Simulation summary

With r2SCAN, we obtain for SiTe (space group Pnma) an E_form of 0.28 eV per atom.
Calculations on Mg₂ZnTe₃ (magnesium zinc telluride) (space group Cc) with HSEsol yield an E_form of -0.86 eV per atom.
Calculations on intermetallic Li₅Mg₂Ag₅ (space group C2/m) with r2SCAN yield an E_form of -0.16 eV per atom.
Calculations on intermetallic Ca₃Ag₆In₅ (space group Immm) with r2SCAN yield an E_form of -0.34 eV per atom.